Simulation summary

r2SCAN+rVV10 run on NF3 adsorbed on Si(110), with one H on each top Si atom, coverage 0.80 per nm², intact (remark: at best metastable, as a reacted form is lower in r2SCAN+rVV10) finished: slab deformation energy = 0.00 eV, adsorbate preparation energy = 0.00 eV, interaction energy between the distorted adsorbate and distorted surface = -0.15 eV, non-local van der Waals contribution to the adsorption energy = -0.10 eV, change in zero-point energy upon adsorption = 0.01 eV, maximum harmonic frequency of the adsorbate = 1039 1/cm